C2 Nb3 Ta1(100) surface (Pmn2₁, orthorhombic), 7.7 Å thin film by GGA-PBEsol => calculated energy gap 0.00 eV
Cl3 I1 Pd1 Rb2 (Amm2, orthorhombic) by rMGGAC => calculated energy gap 1.78 eV